{"compound": "zircon-type hafnium orthosilicate", "system": "hafnium vacancy (V(Hf))", "method": "DFT-HSE06", "remark": "v_Hf(-4) may not be converged", "trap level Et − Ev (2−/4−) [eV]": 2.14, "trap depth Ec − Et (2−/4−) [eV]": 5.10}
{"compound": "zincblende gallium(III) arsenide", "space_group": "F-43m, cubic", "system": "sulfur at the arsenic position complexed with tellurium at the arsenic position (S(As)–Te(As))", "method": "DFT-HSE06", "pair binding energy (isolated defects minus complex) for S(As)⁺ + Te(As)⁺ ⇌ (S(As)–Te(As))²⁺ [eV]": -0.27}
{"compound": "V3B4", "space_group": "Immm", "system": "(011) surface, ending in half a plane of V over V and B", "method": "DFT-r2SCAN", "scalar surface stress ½ Tr f (positive if tensile) [N/m]": 1.9}
{"compound": "triclinic PdAuF5", "space_group": "P-1, triclinic", "system": "(01-1) facet, F-terminated, with F and PdAuF beneath, from the bulk band edges", "method": "DFT-r2SCAN", "E_vac − E_VBM [eV]": 7.43}
{"compound": "rhombohedral cadmium carbodiimide", "space_group": "R-3m, rhombohedral", "system": "silver at the cadmium position (Ag(Cd)), assuming phase equilibrium with the bulk decomposition products", "method": "r2SCAN with HSE06 band edges", "remark": "further charges may be stable", "formation energy E_f of the defect with charge 0 for a Fermi level at the top of the valence band [eV]": 2.19, "formation energy E_f of the defect with charge -1 for a Fermi level at the top of the valence band [eV]": 3.52}
{"compound": "cubic Sc2Co21B6", "space_group": "Fm-3m, cubic", "system": "dilute oxygen at the boron position (O(B))", "method": "DFT-r2SCAN", "remark": "with a chemical potential of -0.57 eV for the replaced atom", "heat of solution ΔH_sol from the pure element [eV]": -0.06}
{"compound": "BaCr2(P2O7)2", "space_group": "P-1", "system": "(010) surface, ending in half a plane of Ba over O", "method": "r2SCAN+U", "out-of-plane displacement of outer barium atoms (positive away from the slab centre) [angstrom]": -0.26}
{"compound": "monoclinic CaMg(AsO4)F", "space_group": "C2/c, monoclinic", "system": "manganese at the magnesium position (Mn(Mg))", "method": "r2SCAN with HSE06 band edges", "ZPL energy for electron capture by the +1 charge state [eV]": 3.25, "dFC (electron capture, initial charge state +1) [eV]": 1.43, "mean phonon energy Eph for capture of an electron by the +1 charge state [meV]": 71, "lower bound on the HR factor for electron capture at charge +1": 20.1, "classical electron capture barrier ΔEb (initial charge +1) [eV]": 0.58, "emission peak energy for radiative electron capture in charge state +1 [eV]": 1.83}
{"compound": "orthorhombic Ba3BPS7", "space_group": "Pnma, orthorhombic", "system": "(102) facet, terminated by 2 S, with Ba2S2 beneath, from the bulk band edges", "method": "DFT-HSE06", "CBM depth below vacuum [eV]": 2.17}
{"compound": "tetragonal Pd4Sb", "space_group": "I4/m, tetragonal", "system": "(110) facet, Sb-terminated, with Pd beneath", "method": "DFT-r2SCAN", "electron work function [eV]": 4.73}
{"compound": "HfO2", "system": "Al migration by the interstitial mechanism, polar orthorhombic, charge +1", "method": "RPA+ on HSE06's orbitals", "remark": "this method missed its lab check", "migration energy barrier in the [0 0 1] direction [eV]": 2.12}
{"compound": "6H-zinc(II) selenide", "space_group": "P63mc, hexagonal", "system": "(21-30) facet, ZnSe-terminated, with ZnSe beneath, from the bulk band edges", "method": "DFT-HSE06", "E_vac − E_VBM [eV]": 6.39, "experimental value": "ZnSe (F-43m): ionisation energy 6.7 eV (approximate)"}